First-principles data

Within r2SCAN+rVV10, a surface Ta atom (bonded to 5 N, and to Cl and Mo of the adsorbate; 0.5 Å below the adsorbate-free surface's top heavy atom; one of 2 alike) beside reacted MoOCl4 (split into Cl4Mo (on N and Ta) and O (on Ta)) on clean c-TaN(100) with a distorted structure (coverage 0.65 × 10¹⁴ cm⁻²) (remark: the thin slab distorts; the surface is metastable, as it has a lower form; other products may be lower) is found to have a shortest Ta-N bond distance of 2.22 Å, a largest bonded Ta–N distance of 2.32 Å, a length of the Ta-Cl bond to the adsorbed species of 2.40 Å and a length of the Ta-Mo bond to the adsorbed species of 2.73 Å.